Calculated properties

Calculations on the reaction Ru(cyclo[C(CH2CH3)CCHCHCH])(dmpd)* → Ru(dmpd)* + cyclo[C(CH2CH3)CCHCHCH]* on Ru(10-15) (dmpd: 2,4-dimethylpentadienyl) with RPBE//rev-vdW-DF2 yield an activation barrier relative to the adsorbed reactant of 0.44 eV. Calculations on the reaction Mo((CH3)3CN)2(N(CH3)2)2* → Mo((CH3)3CN)2(CH3NCH2)(N(CH3)2)* + H* on Mo(110) precovered with 2.3 (CH3)3CN per nm² (supercell area of 1.75 nm²) with r2SCAN+rVV10//rev-vdW-DF2 (remark: the same calculation in rev-vdW-DF2 missed its lab check on clean surfaces' barriers) yield an activation barrier relative to the adsorbed reactant of 0.39 eV, an energy of the activated complex relative to the reactant in the gas phase of -1.79 eV and a transition-state energy relative to that on the clean surface, both referenced to the gas phase of 3.04 eV.